Simulation summary

compound; space group; theory; result
tetragonal Ag₆ZnIn; P4/mmm; r²SCAN; "plasma frequency 7.79 eV; rms Fermi velocity 12.0 ×10⁵ m/s; resistivity times mean free path 10.2 ×10⁻¹⁶ Ω m²; lowest plasma frequency 7.62 eV; highest plasma frequency 8.11 eV; resistivity times mean free path along best axis 9.57 ×10⁻¹⁶ Ω m²"
AuAs2; Pa-3; r²SCAN; "plasma frequency 5.07 eV; rms Fermi velocity 7.05 ×10⁵ m/s; resistivity times mean free path 14.1 ×10⁻¹⁶ Ω m²"
tetragonal Ba₈Pd₅Ag; I4̄; r²SCAN; "plasma frequency 2.03 eV; rms Fermi velocity 2.64 ×10⁵ m/s; resistivity times mean free path 37.5 ×10⁻¹⁶ Ω m²; lowest plasma frequency 2.01 eV; highest plasma frequency 2.04 eV; resistivity times mean free path along best axis 37.1 ×10⁻¹⁶ Ω m²"
orthorhombic Co₄NiPt₃; Immm; r²SCAN; "plasma frequency 5.23 eV; rms Fermi velocity 4.13 ×10⁵ m/s; resistivity times mean free path 9.67 ×10⁻¹⁶ Ω m²; lowest plasma frequency 5.12 eV; highest plasma frequency 5.44 eV; resistivity times mean free path along best axis 9.22 ×10⁻¹⁶ Ω m²"
Y3GeTe2; C2/c; r²SCAN+rVV10; "plasma frequency 3.51 eV; rms Fermi velocity 6.45 ×10⁵ m/s; resistivity times mean free path 26.6 ×10⁻¹⁶ Ω m²; lowest plasma frequency 3.26 eV; highest plasma frequency 3.76 eV; resistivity times mean free path along best axis 23.0 ×10⁻¹⁶ Ω m²"
Pr3TiSb5; P63/mcm; r²SCAN+rVV10; "plasma frequency 3.26 eV; rms Fermi velocity 5.44 ×10⁵ m/s; resistivity times mean free path 30.8 ×10⁻¹⁶ Ω m²; lowest plasma frequency 2.08 eV; highest plasma frequency 4.83 eV; resistivity times mean free path along best axis 16.7 ×10⁻¹⁶ Ω m²"
orthorhombic Fe₂Pd₃Cu₃; Immm; r²SCAN; "plasma frequency 5.35 eV; rms Fermi velocity 5.38 ×10⁵ m/s; resistivity times mean free path 11.5 ×10⁻¹⁶ Ω m²; lowest plasma frequency 4.81 eV; highest plasma frequency 6.03 eV; resistivity times mean free path along best axis 9.03 ×10⁻¹⁶ Ω m²"
Mn3Zn7; C2/m; r²SCAN; "plasma frequency 6.36 eV; rms Fermi velocity 7.29 ×10⁵ m/s; resistivity times mean free path 11.1 ×10⁻¹⁶ Ω m²; lowest plasma frequency 5.82 eV; highest plasma frequency 6.71 eV; resistivity times mean free path along best axis 9.70 ×10⁻¹⁶ Ω m²"
Nb₂CP MAX phase; -; r²SCAN; "plasma frequency 5.18 eV; rms Fermi velocity 6.42 ×10⁵ m/s; resistivity times mean free path 12.4 ×10⁻¹⁶ Ω m²; lowest plasma frequency 4.96 eV; highest plasma frequency 5.61 eV; resistivity times mean free path along best axis 11.4 ×10⁻¹⁶ Ω m²"
PdGe2; Cmce; r²SCAN; "plasma frequency 4.99 eV; rms Fermi velocity 7.07 ×10⁵ m/s; resistivity times mean free path 14.9 ×10⁻¹⁶ Ω m²; lowest plasma frequency 3.06 eV; highest plasma frequency 5.77 eV; resistivity times mean free path along best axis 11.5 ×10⁻¹⁶ Ω m²"
trigonal Ba₃Pd₂ScO₉; P3̄m1; r²SCAN; "plasma frequency 1.07 eV; rms Fermi velocity 1.01 ×10⁵ m/s; resistivity times mean free path 47.3 ×10⁻¹⁶ Ω m²; lowest plasma frequency 0.98 eV; highest plasma frequency 1.23 eV; resistivity times mean free path along best axis 35.5 ×10⁻¹⁶ Ω m²"
cubic Ti₃RhAl₂N; Fd3̄m; r²SCAN; "plasma frequency 2.14 eV; rms Fermi velocity 2.07 ×10⁵ m/s; resistivity times mean free path 24.5 ×10⁻¹⁶ Ω m²"
cubic Zr₃AgO; Pm3̄m; r²SCAN; "plasma frequency 3.67 eV; rms Fermi velocity 3.39 ×10⁵ m/s; resistivity times mean free path 13.7 ×10⁻¹⁶ Ω m²; spin polarisation of current -24 %"
monoclinic Y₄AuPTe₂; P2/m; r²SCAN+rVV10; "plasma frequency 2.53 eV; rms Fermi velocity 3.28 ×10⁵ m/s; resistivity times mean free path 27.1 ×10⁻¹⁶ Ω m²; lowest plasma frequency 2.38 eV; highest plasma frequency 2.77 eV; resistivity times mean free path along best axis 23.4 ×10⁻¹⁶ Ω m²"
Ca2TiIr4Ge3; P-4m2; r²SCAN; "plasma frequency 3.10 eV; rms Fermi velocity 3.98 ×10⁵ m/s; resistivity times mean free path 21.0 ×10⁻¹⁶ Ω m²; lowest plasma frequency 1.70 eV; highest plasma frequency 3.60 eV; resistivity times mean free path along best axis 15.6 ×10⁻¹⁶ Ω m²"
tetragonal Rh₅CuZn₂B₂; P4/mbm; r²SCAN; "plasma frequency 4.59 eV; rms Fermi velocity 5.15 ×10⁵ m/s; resistivity times mean free path 12.8 ×10⁻¹⁶ Ω m²; lowest plasma frequency 2.50 eV; highest plasma frequency 7.13 eV; resistivity times mean free path along best axis 5.59 ×10⁻¹⁶ Ω m²"
LaMg2Zn; F-43m; r²SCAN; "plasma frequency 4.43 eV; rms Fermi velocity 6.36 ×10⁵ m/s; resistivity times mean free path 16.1 ×10⁻¹⁶ Ω m²"
TaNb6Pd; I4/mmm; r²SCAN; "plasma frequency 4.71 eV; rms Fermi velocity 4.43 ×10⁵ m/s; resistivity times mean free path 10.6 ×10⁻¹⁶ Ω m²; lowest plasma frequency 3.81 eV; highest plasma frequency 5.11 eV; resistivity times mean free path along best axis 9.02 ×10⁻¹⁶ Ω m²"
orthorhombic Nb₆InSn; Amm2; r²SCAN; "plasma frequency 2.97 eV; rms Fermi velocity 2.96 ×10⁵ m/s; resistivity times mean free path 17.9 ×10⁻¹⁶ Ω m²; lowest plasma frequency 2.34 eV; highest plasma frequency 3.57 eV; resistivity times mean free path along best axis 13.0 ×10⁻¹⁶ Ω m²"
orthorhombic Rh₆CuIn₅; Cmmm; r²SCAN; "plasma frequency 4.12 eV; rms Fermi velocity 7.35 ×10⁵ m/s; resistivity times mean free path 23.3 ×10⁻¹⁶ Ω m²; lowest plasma frequency 4.10 eV; highest plasma frequency 4.14 eV; resistivity times mean free path along best axis 22.2 ×10⁻¹⁶ Ω m²"
rhombohedral Ba₃Ca₂Mg₇; R3̄m; r²SCAN; "plasma frequency 2.59 eV; rms Fermi velocity 3.03 ×10⁵ m/s; resistivity times mean free path 24.7 ×10⁻¹⁶ Ω m²; lowest plasma frequency 2.37 eV; highest plasma frequency 2.69 eV; resistivity times mean free path along best axis 22.7 ×10⁻¹⁶ Ω m²"
monoclinic Sr₃CoFe₂O₉; C2/m; r²SCAN+U; "plasma frequency 1.91 eV; rms Fermi velocity 4.50 ×10⁵ m/s; resistivity times mean free path 65.6 ×10⁻¹⁶ Ω m²; lowest plasma frequency 1.77 eV; highest plasma frequency 2.02 eV; resistivity times mean free path along best axis 57.2 ×10⁻¹⁶ Ω m²"
Hf3ZrC2Se2; P3m1; r²SCAN; "plasma frequency 3.08 eV; rms Fermi velocity 6.01 ×10⁵ m/s; resistivity times mean free path 33.6 ×10⁻¹⁶ Ω m²; lowest plasma frequency 2.42 eV; highest plasma frequency 3.36 eV; resistivity times mean free path along best axis 27.8 ×10⁻¹⁶ Ω m²"
monoclinic Hf₅Co₄; C2/m; r²SCAN; "plasma frequency 3.09 eV; rms Fermi velocity 2.86 ×10⁵ m/s; resistivity times mean free path 15.7 ×10⁻¹⁶ Ω m²; lowest plasma frequency 2.57 eV; highest plasma frequency 3.70 eV; resistivity times mean free path along best axis 11.7 ×10⁻¹⁶ Ω m²"